Computed values

Compound, Symmetry, Theory, Result
Y2Ta2C3, "C2/m, #12", r2SCAN, mean Bader effective charge QB of Y 1.73 e; mean Bader effective charge QB of Ta 1.35 e; mean Bader effective charge QB of C -2.05 e
Mn3TiSe6, "R3, #146", r2SCAN, mean Bader effective charge QB of Mn 1.20 e; mean Bader effective charge QB of Ti 1.71 e; mean Bader effective charge QB of Se -0.88 e
Y6PtAs2S3, "C2/m, #12", r2SCAN, mean Bader effective charge QB of Y 1.80 e; mean Bader effective charge QB of Pt -2.18 e; mean Bader effective charge QB of As -1.91 e; mean Bader effective charge QB of S -1.59 e
CsRbTc2O8, "R-3m, #166", r2SCAN, mean Bader effective charge QB of Cs 0.94 e; mean Bader effective charge QB of Rb 0.91 e; mean Bader effective charge QB of Tc 2.57 e; mean Bader effective charge QB of O -0.87 e